First-principles data

compound	system	method	remark	result
α-cristobalite SiO2(101) with 4.9 Q³ silanols/nm²	O atom (in C2H6AlO3; bonded to O and C; accepting an H bond from O) of the adsorbed product of the step O-AlMe2* + O3 → O-AlMe(CH2-OOOH)* (earlier: AlMe3 monomer binds at O-H and loses Me as CH4), coverage 0.61 per nm²	HSE06 ΔSCF on r²SCAN+rVV10 geometries	not checked against measurements; the product may have lower forms	ΔEB(O 1s) relative to O-bound O in O3 gas -2.49 eV
amorphous Ta2O5 with 4.7 OH/nm²	reaction O-H* + Ru(tmm)(CO)3 → O-Ru(CO)3(tmm·H)* (Ru(tmm)(CO)3 = tricarbonyl(trimethylenemethane)ruthenium) at a full inhibitor layer of bis(dimethylamino)dimethylsilane (bound by SiMe2(NMe2)2 + H* → SiC4H12N* + C2H7N; 3.1 per nm²), less one molecule per cell,, 1.27 nm² cell	HSE06-D3(BJ)//r²SCAN+rVV10	not checked against measurements; one patch of a glass that a learned potential made; the slab has a lower form	E(adsorbed products) − E(separated reactants) -0.30 eV